Simulation summary

Calculations on an O vacancy with added 2 F near the interface of amorphous HfO2 on amorphous In3GaZn2O8 (0.5 Å into the amorphous In3GaZn2O8 from interface 1) with r2SCAN (remark: one site in one model; not checked against measurements) yield a dissociation energy into 2 separate interstitial F atoms 5.4 Å into amorphous In3GaZn2O8 (positive if bound), Fermi level at the conduction band minimum of amorphous In3GaZn2O8 of 4.12 eV.